DFT results

NbWSe4 [P-3m1], -2.4% biaxial strain in the (0001) plane by r2SCAN+D3(BJ) => strain normal to the (0001) plane 0.870 %
β-quartz SiO2, -1.5% biaxial strain in the (0001) plane by PBEsol => strain normal to the (0001) plane 1.768 %
CdCl2-type NiCl2 [R-3m, rhombohedral], -1.5% biaxial strain in the (0001) plane by PBE+D3(BJ) => strain normal to the (0001) plane 0.998 %
Hg3Li [P63/mmc, hexagonal], +1.2% biaxial strain in the (0001) plane by PBEsol => strain normal to the (0001) plane -1.597 %
ordered Ge0.125Si0.875 [R3, rhombohedral], -1.5% biaxial strain in the (0001) plane by PBEsol => strain normal to the (0001) plane 0.854 %
ordered AgCl0.5Br0.5 [R-3m, rhombohedral], +1.5% biaxial strain in the (0001) plane by PBE => strain normal to the (0001) plane -2.191 %
HgGeO3 [R32, rhombohedral], -2% biaxial strain in the (0001) plane by PBEsol => strain normal to the (0001) plane 1.801 %
Mo6W [R-3, rhombohedral], -1% biaxial strain in the (0001) plane by PBEsol => strain normal to the (0001) plane 1.053 %
Ti2TaW3 [P3m1], +0.8% biaxial strain in the (0001) plane by r2SCAN => strain normal to the (0001) plane -0.778 %
Bi2Pd4ZrCa [R-3m, rhombohedral], +1% biaxial strain in the (0001) plane by PBEsol => strain normal to the (0001) plane -1.044 %
InAlO3 [R3c], +1% biaxial strain in the (0001) plane by PBEsol => strain normal to the (0001) plane -0.722 %
Co8MoNb2Ta [R3m, rhombohedral], -2% biaxial strain in the (0001) plane by PBEsol => strain normal to the (0001) plane 1.468 %
IrFe [R-3m, rhombohedral], -1.5% biaxial strain in the (0001) plane by PBEsol => strain normal to the (0001) plane 0.664 %
Zn2Cd2SeTe3 [R3m], -2.4% biaxial strain in the (0001) plane by PBE => strain normal to the (0001) plane 1.661 %
rhodplumsite (Pb2Rh3S2), -2% biaxial strain in the (0001) plane by PBEsol => strain normal to the (0001) plane 1.628 %
Sb2S3 [R-3m, rhombohedral], -0.75% biaxial strain in the (0001) plane by PBE+D3(BJ) => strain normal to the (0001) plane 0.735 %
Na8InHg3Pb4 [P-6m2], +3% biaxial strain in the (0001) plane by PBE => strain normal to the (0001) plane -0.878 %
WSiC2 [P3m1], +0.5% biaxial strain in the (0001) plane by PBEsol => strain normal to the (0001) plane -0.291 %
SnTaSe4 [P-3m1, trigonal], +3% biaxial strain in the (0001) plane by PBE+D3(BJ) => strain normal to the (0001) plane -1.956 %
Ru2B3 [P63/mmc, hexagonal], +0.5% biaxial strain in the (0001) plane by PBEsol => strain normal to the (0001) plane -0.205 %
ZnHgCdS3 [P3m1, trigonal], +1% biaxial strain in the (0001) plane by PBE => strain normal to the (0001) plane -0.740 %
Sc4InN5 [R-3m], -0.75% biaxial strain in the (0001) plane by PBEsol => strain normal to the (0001) plane 0.375 %
lonsdaleite (C) [P63/mmc, hexagonal], +0.8% biaxial strain in the (0001) plane by PBE => strain normal to the (0001) plane -0.017 %
MgNiTi2O6 [R3], +2% biaxial strain in the (0001) plane by PBEsol => strain normal to the (0001) plane -1.638 %
ordered CuIn0.5Ga0.5O2 [P-3m1, trigonal], +1.2% biaxial strain in the (0001) plane by PBE => strain normal to the (0001) plane -0.649 %
MoSeTe [P3m1, trigonal], -0.75% biaxial strain in the (0001) plane by rev-vdW-DF2 => strain normal to the (0001) plane 0.375 %
InZnScO4 [R3m, rhombohedral], +1.5% biaxial strain in the (0001) plane by PBEsol => strain normal to the (0001) plane -1.325 %
ordered Cd0.5Zn0.5S0.5Se0.5 [P3m1, trigonal], +1.5% biaxial strain in the (0001) plane by r2SCAN => strain normal to the (0001) plane -1.106 %
ordered Al0.5Ga0.5P [P3m1, trigonal], +2% biaxial strain in the (0001) plane by PBE => strain normal to the (0001) plane -0.732 %
ordered Cd0.5Zn0.5S [P3m1, trigonal], -1.2% biaxial strain in the (0001) plane by PBE => strain normal to the (0001) plane 0.828 %
ordered SnS1.25Se0.75 [P3m1, trigonal], -1.5% biaxial strain in the (0001) plane by PBE+D3(BJ) => strain normal to the (0001) plane 1.176 %
ordered AgLiTa1.5Nb0.5O6 [R3, rhombohedral], -0.8% biaxial strain in the (0001) plane by PBEsol => strain normal to the (0001) plane 0.652 %